Calculated properties

Within r²SCAN, MgGeTl2In2O8 (Cm) is found to have a mean distance from the Tl site to its first shell of neighbours of 2.428 Å.
Tl2S (dithallium sulfide) (C2/m) was studied in r²SCAN, where its mean distance from the Tl site to its first shell of neighbours equals 2.987 Å.